DFT results

formula, space group, case, theory, remark, result
Cu, "Fm-3m, #225", "Mg_Cu + B_i defect complex, cell with 108 lattice sites, defect–defect distance 2.27 Å, 4 bridging host atoms, B 5-fold coordinated to Cu", PBEsol on rescaled r2SCAN geometries, not checked against measurements; the lone B has another site of nearly the same energy, binding energy (positive if they attract) -0.290 eV
polar dissociation of an isolated InCl2(PH3) molecule to InCl2⁻ and PH3⁺ by electron impact, -, -, B2GP-PLYP-D3(BJ)//ωB97X-D3(BJ), not checked against measurements, thermochemical threshold energy at 0 K 6.83 eV
gas-phase reaction TiF4 + NH3 → TiF3(NH2) + HF, -, -, CCSD(T)//PBE0-D3(BJ), not checked against measurements, reaction enthalpy at 298 K 84.9 kJ/mol
the gas-phase reaction Zn(C2H5)(hfac) → ZnH(hfac) + C2H4, -, hfac: hexafluoroacetylacetonate, r2SCAN-D4//PBE0-D3(BJ), the same calculation in ωB97M-V missed its lab check on main-group barriers, activation enthalpy at 298 K (one step) 180.7 kJ/mol
the reaction Ti(CH3CH(CH3)O)3(NH2)* + H* → Ti(CH3CH(CH3)O)2(NH2)* + CH3CH(CH3)OH* on N/Ti-terminated TiN(100), -, -, RPBE//rev-vdW-DF2, "the saddle is only one stage's, and another may be higher; DFT didn't follow the whole path", activation barrier from the separately adsorbed reactants 1.49 eV
reaction Ru(acac)2(CO)* → Ru(acac)(CO)* + acac* on Al-terminated RuAl(100), -, acac: acetylacetonate, rev-vdW-DF2, this method missed its lab check; no saddle was found on the path, energy of the proposed path's top above the adsorbed reactant 0.35 eV
polar orthorhombic (Pca21) ZrO2 with Ba on 3.12% of the cation sites and compensating vacancies on 1.56% of the O sites, -, "(111) film at -1% biaxial strain, one quasi-random Zr31BaO63 cell, lowest unconstrained path found for polarization reversal in 32 formula units", DFT (PBEsol), not checked against measurements, switching barrier 31.8 meV per formula unit
baddeleyite-type HfO2, -, "carbon–nitrogen defect pair (C_O–N_O), q = +3, 3-coordinate O site, point group C1", DFT (r2SCAN), -, bond length C-N (at the defect) 1.179 Å; net spin moment 0 μB
amorphous In2O3, -, "O atom (bonded to 4 In; 3.08 Å from the defect) at an O vacancy (charge 0; the missing O was bonded to 3 In; nearest metals In at 1.7 Å, In at 2.0 Å, In at 2.6 Å, In at 3.8 Å and In at 3.8 Å)", HSE06 on r2SCAN geometries, such values missed their lab check; a learned potential made the glass; it may ionize in a larger cell, quadrupole coupling C_Q of ¹⁷O -1.90 MHz
Al3Sc, Pm-3m, Mn on Sc's site at the coherent twin boundary on (111), DFT (r2SCAN), -, Bader charge of Mn (on the site nearest the fault plane) 0.10 e; distance from Mn to its nearest atom (on the site nearest the fault plane) 2.814 Å; Bader charge of Mn (far from the fault) 0.06 e; distance from Mn to its nearest atom (far from the fault) 2.829 Å; relaxation volume (far from the fault) -6.5 Å³
surface reaction CHC_ads → CH_ads + C_ads over Rh(111), -, -, optB88-vdW//rev-vdW-DF2, the same calculation in rev-vdW-DF2 missed its lab check, activation barrier from the adsorbed reactant 0.86 eV
"near-interface V_O, SiO2 on Si-strained Si0.75Ge0.25(110)", -, "a-SiO2 side, 4.7 Å from interface 2, site with 2 Si nearest neighbors", HISS, one site in one model; one charge is only metastable; the same calculation in HSE06 missed its lab check, transition level above valence band of Si0.75Ge0.25 (+2/0) -1.11 eV; transition level above valence band of Si0.75Ge0.25 (+1/0) -2.69 eV
β-ZrF4 (100) facet, -, "reaction Zr(C2H5)3* + F* + Zn(C2H5)2(g) → Zr(C2H5)4* + ZnF(C2H5)(g) at a top Zr atom (originally bonded to 6 F), 1.54 nm² supercell", rev-vdW-DF2//r2SCAN+rVV10, not checked against measurements, reaction energy of the ligand's uptake 2.53 eV
gaseous AlMe2(CH2tBu)⁺, -, "doublet, cation of: dimethyl(neopentyl)aluminium", ωB97X-D3(BJ), -, shortest Al-C distance (center to ligand) 1.921 Å; longest Al-C distance (center to ligand) 2.213 Å; smallest C-Al-C angle 108 degrees; largest C-Al-C angle 139 degrees
periodic (001) heterostructure of alternating SrTiO3 and CaZrO3 perovskite layers, -, "1 and 1 cation planes in turn, stress-free, space group Pc, pseudocubic axes a ≤ b", PBEsol on r2SCAN+rVV10 geometries, not checked against measurements, mean Born effective charge of O along a -2.81 e; mean Born effective charge of O along b -2.81 e; mean Born effective charge of O along c -2.86 e
AlN, P63mc, "ordered alloy with Sc on 1 of 4 Al sites, wurtzite structure, neutral Al3ScN4 cell of symmetry P3m1, Sc fills whole (0001) planes, in tension along [0001], other stresses relaxed", RPBE, not checked against measurements; earlier instabilities weren't tested, ideal tensile strength (first peak of the true stress) 29.3 GPa; engineering tensile strain at the peak stress 15 %; change in the ideal tensile strength from the pure host's -17.5 %
amorphous In-Ga-Zn oxide (In:Ga:Zn = 10:1:1), -, "O atom (neighbours Ga at 1.87 Å (which has 4 O), In at 2.09 Å (5 O), In at 2.10 Å (4 O); 2.35 Å from the defect) at an O vacancy (charge 0; the missing O was bonded to 3 In; nearest metals In at 1.7 Å, In at 2.1 Å, In at 2.1 Å, In at 3.1 Å and In at 3.6 Å)", HSE06 ΔSCF on r2SCAN geometries, not checked against measurements; a learned potential made the glass, core-level O 1s binding-energy shift (relative to its element's mean in the defect-free film) 0.18 eV
ZB InAs, -, "copper at an interstitial site (Cu_i), net charge +1 per defect, number density 1 x 10^20/cm^3, scattering by free charge carriers excluded", PBEsol (partly with r2SCAN force constants) + T-matrix and Boltzmann transport, the same calculation in r2SCAN missed its lab check on dopants that give free carriers; the defect's scattering is probably a little low; the host's gap nearly or wholly closes in this functional, reduction of the lattice thermal conductivity at 300 K 37 %; added thermal resistivity at 300 K 28 m K/kW
gas-phase reaction CH3CH(CH3)CH2CH(CH3)CH3 → CH3CH(CH2)CH3 + CH3CHCH3, -, -, r2SCAN+rVV10//PBE0-D3(BJ), -, reaction enthalpy at 298 K 320.2 kJ/mol
isolated neutral Al–Br atom pair, -, "lowest-energy state found, ratio of the interatomic potential to the unscreened nuclear repulsion", scalar-relativistic r2SCAN, not checked against measurements, screening function (1.1 Å apart) 0.00953; screening function (1.2 Å apart) 0.00694; screening function (1.3 Å apart) 0.00484; screening function (1.4 Å apart) 0.00315; screening function (1.5 Å apart) 0.00183; screening function (1.6 Å apart) 0.000824
one Cl atom filling a single Ti vacancy 1.3 Å beneath the Al-terminated (110) facet of Al3Ti, -, Cl displaced from the lattice site after relaxation, rev-vdW-DF2, "metastable, as the impurity lies lower away from the site", height of Cl above the clean surface's top atoms 0.67 Å; displacement of Cl from the lattice site 2.37 Å; distance from Cl to the nearest Al 2.35 Å; Bader charge of Cl -0.92 e; largest displacement of a host atom 0.61 Å
wurtzite GaN, "P6_3mc, #186", "germanium–lithium defect pair (Ge_Ga–Li_Ga), charge -1, Cs symmetry, local vibrational mode: the 3rd highest of 8, in a phonon gap", PBEsol at r2SCAN's lattice, "its lab check passed, but had no case like this", harmonic wavenumber 506 cm-1
gas-phase dissociative electron attachment e⁻ + Ru(allyl)I(CO) → RuI(CO) + allyl⁻, -, -, B2GP-PLYP-D3(BJ)//ωB97X-D3(BJ), not checked against measurements; a ground state's spin is unsure, thermochemical threshold energy at 0 K 3.29 eV
Ga in place of one Rh atom 0.8 Å below the Si-terminated MnP-type RhSi(011) surface, -, axes b < a < c, BEEF-vdW on rescaled rev-vdW-DF2 geometries, the same calculation in rev-vdW-DF2 missed its lab check on pure metals, "substitution energy (Ga taken from gaseous GaH3 minus 3/2 H2, Rh returned to solid Rh) 0.24 eV"
MoOCl4* dissociation to MoCl4* + O* over the hexagonal MoSi2(10-11) surface with Si termination, -, -, RPBE//rev-vdW-DF2, this method puts whole depositions too far uphill; the surface itself rearranges, reaction energy (each species adsorbed separately) -0.10 eV
La-doped anatase TiO2 with 1 La on the Ti sublattice and 1 H at interstitial sites per 8 f.u., -, "lowest-energy config. found, stress σ = 0, s.g. P1, ideal anatase axes a ≤ b", DFT (PBEsol), "not checked against measurements; the cell is polar, so this may be a frozen ferroelectric's response; includes local shifts around the defects", ionic polarization from formal charges 6.8 μC/cm²
fcc Ir(111)/S/fcc Ir(111) junction with 12.1 S atoms per nm², -, "lower layer first, close-packed directions parallel, aligned electrodes", DFT (r2SCAN), this method missed its lab check; an idealized interface; a small or negative work is unsure, work of separation (at the weakest cut) -0.09 J/m²
Ga-Zn-O in the amorphous phase (Ga:Zn at. ratio 2:1), -, "Ga atom (bonded to 4 O; 3.14 Å from the defect) at an O vacancy holding one H (charge -1; as H on metal; the missing O was bonded to 2 Ga and 1 Zn; nearest metals Ga at 1.3 Å, Ga at 2.0 Å, Zn at 2.1 Å, Ga at 3.1 Å and Ga at 3.3 Å)", DFT (r2SCAN), "such values missed their lab check; a learned potential made the glass; metals trap two of the electrons, and in HSE06 such forms are almost never as stable as charge +1", quadrupole coupling C_Q of ⁷¹Ga -8.3 MHz; field-gradient asymmetry η 0.12
gas-phase reaction BH2(NHMe) → BH2 + NHMe, -, -, PBE0-D3(BJ), not checked against measurements, bond dissociation enthalpy at 298 K 563.1 kJ/mol; reaction entropy at 298 K and 1 bar 171 J/(mol K)
"a 2-atom Rh cluster on bare NiSi(010), in the setting Pnma, whose b is the shortest axis", -, "lowest form found, including any reaction with the surface", RPBE, "the same calculation in r2SCAN+rVV10 missed its lab check; may include a change of the surface itself; it reacts with the surface, and a lower structure may well be missing; the thin slab distorts; the surface is metastable, as it has a lower form", binding energy per atom against isolated adatoms (positive if bound) 0.00 eV; energy per atom relative to the bulk metal -1.04 eV; binding energy per atom against free atoms (positive if bound) 6.03 eV
"h-BN (monolayer, free-standing), defect: Cr_N", -, -, r2SCAN+rVV10+SOC, the conduction band edge is a weakly bound state; such values missed their lab check, transition level below conduction band (+2/+1) 6.55 eV; transition level below conduction band (+1/0) 4.13 eV; transition level below conduction band (0/-1) 1.26 eV
In-Ga-O in the amorphous phase (In:Ga at. ratio 2:1), -, "In atom (neighbours O at 2.07, 2.10, 2.18, 2.24 and 2.26 Å; nearest metal Ga at 3.08 Å; 3.68 Å from the defect) at interstitial H (charge +1; as a hydroxyl; nearest metals Ga at 2.3 Å, Ga at 2.5 Å, In at 2.7 Å, In at 3.1 Å and In at 3.3 Å)", DFT (r2SCAN), "not checked against measurements; a learned potential made the glass; includes a lasting rearrangement of the glass; without the cell's charged background, about 0.2 eV higher per unit of positive charge; with the core hole its sign may differ", initial-state In 1s binding-energy shift (relative to its element's mean in the defect-free film) 0.44 eV; initial-state In 1s binding-energy shift (relative to the same atom without the defect) 0.30 eV